## V3W13SnBi (I4mm)
r2SCAN meta-GGA results
highest magnetic moment on any atom: 1.28 μ_B
saturation magnetic polarisation Js: 0.00 T
magnitude of the spin polarization at the Fermi level: 0.00 %
magnetic energy difference ΔE = E_other − EFM (lowest-energy other order): -14.3 meV per magnetic atom

## Yb4Ta6C9 (P2/m)
r2SCAN meta-GGA results
highest magnetic moment on any atom: 0.47 μ_B
saturation magnetic polarisation Js: 0.00 T
magnitude of the spin polarization at the Fermi level: 0.00 %
magnetic energy difference ΔE = E_other − EFM (lowest-energy other order): -5 meV per magnetic atom

## RbSc9Zr4O2 (P-6m2)
r2SCAN meta-GGA results
remark: the magnetic order is undecided
highest magnetic moment on any atom: 0.49 μ_B
saturation magnetic polarisation Js: 0.10 T
magnitude of the spin polarization at the Fermi level: 17 %
magnetic energy difference ΔE = E_other − EFM (lowest-energy other order): 0.0 meV per magnetic atom

## AlTaMoO6 (P21/c)
r2SCAN+rVV10 results
highest magnetic moment on any atom: 0.43 μ_B
saturation magnetic polarisation Js: 0.00 T
magnetic energy difference ΔE = E_other − EFM (lowest-energy other order): -28 meV per magnetic atom

## Rb2Ba4Mn5TeO18 (R-3m)
r2SCAN+U results
highest magnetic moment on any atom: 2.69 μ_B
saturation magnetic polarisation Js: 0.00 T
magnetic energy difference ΔE = E_other − EFM (lowest-energy other order): -64 meV per magnetic atom

## half-Heusler MnIrSb
r2SCAN meta-GGA results
remark: the magnetic order is undecided
highest magnetic moment on any atom: 3.80 μ_B
saturation magnetic polarisation Js: 0.70 T
magnitude of the spin polarization at the Fermi level: 17 %
magnetic energy difference ΔE = E_other − EFM (lowest-energy other order): 1 meV per magnetic atom
measured: saturation moment per atom = 1.27 μB (C1_b half-Heusler)

## Co16Si15As (R3)
r2SCAN meta-GGA results
highest magnetic moment on any atom: 1.39 μ_B
saturation magnetic polarisation Js: 0.09 T
magnitude of the spin polarization at the Fermi level: 9 %
magnetic energy difference ΔE = E_other − EFM (lowest-energy other order): 7 meV per magnetic atom

## Ba5NiBi2 (Pnnm)
r2SCAN+rVV10 results
highest magnetic moment on any atom: 0.09 μ_B
saturation magnetic polarisation Js: 0.00 T
magnitude of the spin polarization at the Fermi level: 0.00 %

## Ba5Nb5O14 (P2/m)
r2SCAN meta-GGA results
highest magnetic moment on any atom: 0.43 μ_B
saturation magnetic polarisation Js: 0.00 T
magnitude of the spin polarization at the Fermi level: 0.00 %
magnetic energy difference ΔE = E_other − EFM (lowest-energy other order): -12 meV per magnetic atom

## Mo3Ga3Ge2As (Fdd2)
r2SCAN+rVV10 results
remark: the magnetic order is undecided
highest magnetic moment on any atom: 0.32 μ_B
saturation magnetic polarisation Js: 0.10 T
magnitude of the spin polarization at the Fermi level: 14 %
magnetic energy difference ΔE = E_other − EFM (lowest-energy other order): 2.4 meV per magnetic atom

## NiFeHfTi2Mo18S41 (P1)
r2SCAN meta-GGA results
remark: the magnetic order is undecided
highest magnetic moment on any atom: 3.25 μ_B
saturation magnetic polarisation Js: 0.00 T
magnitude of the spin polarization at the Fermi level: 0.00 %
magnetic energy difference ΔE = E_other − EFM (lowest-energy other order): -3 meV per magnetic atom

## KSc2V4Si8O24 (C2/m)
r2SCAN meta-GGA results
highest magnetic moment on any atom: 1.88 μ_B
saturation magnetic polarisation Js: 0.00 T
magnitude of the spin polarization at the Fermi level: 0.00 %
magnetic energy difference ΔE = E_other − EFM (lowest-energy other order): -66.9 meV per magnetic atom